crystal & symmetry & functional & remark & energy of formation [eV per atom] \\
\hline
RuPt2 & P-3m1 & hybrid DFT (HSE06) & doubtful: it includes the strain energy of another functional's geometry & 0.04 \\
cubic Ti3Cu & Fm-3m & DFT (PBEsol) & - & 0.09 \\